| formula | space group | case | lab value | functional | remark | result |
|---|---|---|---|---|---|---|
| Ti10CuSn6 | P-31m | under +3% shear between [1-100] and [11-20] | - | PET-OMAD-S (machine-learned potential) | - | E(ε) − E(0) 2.823 meV atom⁻¹; σ_shear 1.687 GPa |
| Ni3Si5Bi | P3m1 | - | - | LDA | - | D(E) averaged from about 0.2 eV below to about 0.2 eV above E_F 0.258 states/eV per atom |
| Pb4SSe2Te | Pm | - | - | optB88-vdW | - | enthalpy of formation -0.6 eV/atom |
| SnSi6C7 | R3m | +2% biaxial strain in the (0001) plane, other dimensions held | - | PET-OMat-S (machine-learned potential) | - | E(ε) − E(0) 13.12 meV atom⁻¹; average in-plane normal stress (+ tensile, − compressive) 8.941 GPa |
| CaCrO4 | I41/amd | - | - | PBEsol | without LO-TO splitting | highest Γ-point phonon frequency 942 cm⁻¹ |
| HgInO2 | P63/mmc | - | - | PBEsol | - | volumetric mass density 9.110 g cm⁻³; avg. NN distance r_NN 2.215 angstrom; unit-cell parameter a 3.287 angstrom; c-axis lattice parameter 13.54 angstrom; ⟨d_NN⟩ (Hg site, 2-fold coordination) 2.296 angstrom |
| InSn | P63/mmc | +1% biaxial strain in the (11-20) plane | unstrained InSn (phase not stated): band gap 0 eV (a metal, no gap) | PBE+D3 | - | calculated band gap 0.0 eV |
| chalcopyrite copper gallium sulfide | - | - | - | PET-MAD-S 1.6 (machine-learned potential) | - | modulus of rigidity (Hill average) 33.23 GPa; Hill-averaged Young's modulus 87.36 GPa; stiffness matrix element C11 104.6 GPa; stiffness matrix element C12 64.58 GPa; stiffness matrix element C13 65.85 GPa; stiffness matrix element C33 104.8 GPa |